4-layer MoS2 slab with stacking order AbA-BcB-AbA-BaB, site order: bottom to top, uppercase = anion; rev-vdW-DF2 with spin-orbit coupling (remark: not checked against measurements); vacuum-aligned VBM at Γ (upper-side vacuum): -5.518 eV; layer-projected weight of the valence band maximum (VBM) on layer 1 from the bottom: 13 %; layer-projected weight of the valence band maximum (VBM) on layer 2 from the bottom: 49 %; layer-projected weight of the valence band maximum (VBM) on layer 3 from the bottom: 33 %; layer-projected weight of the valence band maximum (VBM) on layer 4 from the bottom: 6 %; E_CBM(0.53 Γ→K) − E_vac (top side): -4.562 eV